Computed values

compound, symmetry, case, theory, remark, formation enthalpy [eV]
Hf3ZrS7Te, Pm, "H_i (q = 0) defect, pure-element reservoirs, 24-atom supercell", r²SCAN, doubtful: it includes the strain energy of another functional's geometry, 0.96
PuOsB4, Cmmm, "v_Pu (q = 0) defect, pure-element reservoirs, 24-atom supercell", GGA-PBEsol, not the ground state, 4.85
SrNi3Si2, P63/mmc, "v_Ni (q = 0) defect (7-fold site), pure-element reservoirs, 36-atom supercell", HSE, doubtful: it includes the strain energy of another functional's geometry, 1.43
In2GaAl3P6, P3m1, "v_In (q = 0) defect (site 2 of 2), pure-element reservoirs, 36-atom supercell", DFT-LDA, doubtful: it includes the strain energy of another functional's geometry, 4.05
Zn5S2SeTe2, R3m, "v_Zn (q = 0) defect (next to 3 S and 1 Se), pure-element reservoirs, 40-atom supercell", DFT-LDA, -, 2.87
Zr5AgSn3, P63/mcm, "neutral Sn vacancy, 36-atom cell, from the pure elements", OFR2, doubtful: it includes the strain energy of another functional's geometry, 3.27
LaPdNi3B, P6/mmm, "v_La (q = 0) defect (18-fold site), pure-element reservoirs, 36-atom supercell", r²SCAN, -, 2.74
AgAu3Sn, C2/c, "v_Sn (q = 0) defect, pure-element reservoirs, 30-atom supercell", GGA-PBEsol, -, 1.13
MgV4O10, P-1, "Va_V (q = 0) defect (6-fold site), pure-element reservoirs, 30-atom supercell", r²SCAN, -, 8.61
Zr3Ta5C8, C2/m, "v_C (q = 0) defect (site 3 of 4), pure-element reservoirs, 48-atom supercell", PET-MAD-S 1.6 (machine-learned potential), -, 0.99
RuFeTe4, P2/m, "v_Te (q = 0) defect (4-fold site), pure-element reservoirs, 24-atom supercell", GGA-PBEsol, -, 3.50
CaInVF6, P312, "H_i (q = 0) defect, pure-element reservoirs, 27-atom supercell", GGA-PBEsol, -, 1.37
Ca2Ir2GeSi, P4mm, "Ir_Ge (q = 0) defect, pure-element reservoirs, 24-atom supercell", r2SCAN+rVV10, -, 1.87
WMo3Se2Te6, Cm, "Se_Te (q = 0) defect (site 4 of 6), pure-element reservoirs, 24-atom supercell", BEEF-vdW, doubtful: it includes the strain energy of another functional's geometry, -0.62
AgCuAl6, Fm-3m, "neutral Al-on-Cu antisite, 32-atom cell, from the pure elements", DFT-LDA, doubtful: it includes the strain energy of another functional's geometry, -0.08
La2InSi2, P4/mbm, "neutral Si vacancy, 30-atom cell, from the pure elements", r²SCAN, -, 1.24